Calculated properties

Calculations on ZnBeSe2 [Pna21] with r2SCAN yield an upper limit of the phonon spectrum of 528 cm⁻¹, a highest LO phonon frequency at Γ of 528 cm⁻¹, an average phonon wavenumber of 235 cm⁻¹, a Debye temperature from the first moment of the phonon density of states of 451 K, a maximum phonon gap width Δω_max of 203 cm⁻¹ and a vibrational zero-point energy of 43.7 meV atom⁻¹. Calculations on As2Te5 [C2/m] with r²SCAN+rVV10 (remark: may be too low, without LO-TO splitting) yield an upper limit of the phonon spectrum of 207 cm⁻¹. With r2SCAN, we obtain for clinopyroxene calcium magnesium metasilicate an upper limit of the phonon spectrum of 1154 cm⁻¹, a highest LO phonon frequency at Γ of 1136 cm⁻¹, an average phonon wavenumber of 480 cm⁻¹, a Debye temperature from the first moment of the phonon density of states of 922 K, a maximum phonon gap width Δω_max of 151 cm⁻¹ and a vibrational zero-point energy of 89.4 meV atom⁻¹. As measured, it has a Debye temperature of 662 K (298 K, from elastic constants). With r2SCAN, we obtain for B4TeO8 [C2/c] an upper limit of the phonon spectrum of 1342 cm⁻¹, a highest LO phonon frequency at Γ of 1342 cm⁻¹, an average phonon wavenumber of 635 cm⁻¹, a Debye temperature from the first moment of the phonon density of states of 1219 K, a maximum phonon gap width Δω_max of 0 cm⁻¹ and a vibrational zero-point energy of 118.2 meV atom⁻¹. Calculations on TaLaN3 [Cm] with r2SCAN yield an upper limit of the phonon spectrum of 875 cm⁻¹, a highest LO phonon frequency at Γ of 869 cm⁻¹, an average phonon wavenumber of 363 cm⁻¹, a Debye temperature from the first moment of the phonon density of states of 696 K, a maximum phonon gap width Δω_max of 18 cm⁻¹ and a vibrational zero-point energy of 67.5 meV atom⁻¹. Calculations on TaSb3S8 [R-3m] with r²SCAN+rVV10 yield an upper limit of the phonon spectrum of 357 cm⁻¹, an average phonon wavenumber of 185 cm⁻¹, a Debye temperature from the first moment of the phonon density of states of 355 K, a maximum phonon gap width Δω_max of 23 cm⁻¹, a vibrational zero-point energy of 34.4 meV atom⁻¹ and a specific heat cv at 298 K of 0.345 J/g·K. With r²SCAN+rVV10, we obtain for DyNa3Cl6 [P21/c] an upper limit of the phonon spectrum of 300 cm⁻¹, a highest LO phonon frequency at Γ of 300 cm⁻¹, an average phonon wavenumber of 144 cm⁻¹, a Debye temperature from the first moment of the phonon density of states of 275 K, a maximum phonon gap width Δω_max of 6 cm⁻¹ and a vibrational zero-point energy of 26.7 meV atom⁻¹. With r2SCAN, we obtain for delafossite AgLuO2 an upper limit of the phonon spectrum of 661 cm⁻¹, a highest LO phonon frequency at Γ of 639 cm⁻¹, an average phonon wavenumber of 273 cm⁻¹, a Debye temperature from the first moment of the phonon density of states of 523 K, a maximum phonon gap width Δω_max of 67 cm⁻¹ and a vibrational zero-point energy of 50.7 meV atom⁻¹.